orthorhombic Nb5B6(010) covered by cubic ZrN(100); r2SCAN+rVV10; work of separation: 5.57 J/m²; shortest distance across: 2.21 Å; contact potential: -1.93 eV
P63/mmc Lu(0001) on P63/mmc V2AlC(0001); r2SCAN+rVV10; work of separation: 3.64 J/m²; shortest distance across: 2.76 Å; contact potential: -1.22 eV
antifluorite K2Te(111) covered by rhombohedral In6WO12(0001); r2SCAN+rVV10; work of separation: 0.53 J/m²; shortest distance across: 2.65 Å; interface dipole: 1.85 eV
hexagonal Sc2O2S(0001) covered by hexagonal Nb3Te4(11-20); r2SCAN+rVV10 (remark: this method failed a lab check: work of separation); work of separation: 0.46 J/m²
monoclinic MoO2(010) covered by CsCl-type PrHg(111); r2SCAN+rVV10; work of separation: 2.97 J/m²; shortest distance across: 2.31 Å; contact potential: -3.44 eV
Fm-3m Pd(111) on I4/mcm TiSb2(112); r2SCAN+rVV10; work of separation: 3.16 J/m²; shortest distance across: 2.53 Å; contact potential: 0.83 eV
Ru-terminated RuSi(111) with a Cu(111) overlayer; r2SCAN+rVV10; work of separation: 3.10 J/m²; work of adhesion (at most twice the metal's surface energy): 3.10 J/m²; contact angle: 48 degrees; spacing: 2.02 Å
monoclinic MgV2O6(001) covered by cubic RuSi(110); r2SCAN+rVV10; work of separation: 1.24 J/m²; shortest distance across: 1.63 Å; interface dipole: 0.61 eV